DFT results

At the Boltzmann equation in r²SCAN level, Ac2O2S (P-3m1, no. 164) (temperature: 300) shows a directionally averaged lattice contribution to the thermal conductivity at 300 K (DFT, r2SCAN) of 11.8 W m⁻¹ K⁻¹, a lowest directional κ_L at 300 K (r2SCAN, phonon BTE) of 8.63 W m⁻¹ K⁻¹, a ratio of κ_L in the most conductive direction to that in the least conductive at 300 K (Boltzmann transport, r²SCAN) of 1.56, an average relative linewidth ⟨Γ/ω⟩ at 300 K from the r2SCAN phonon Boltzmann equation of 1.27 % and an off-diagonal fraction κ_OD/κ_L at 300 K (BTE, r2SCAN) of 0.73 %.
According to HSE06, Mg11CdO12 (P4/mmm) has a formation energy per atom of -2.6 eV per atom.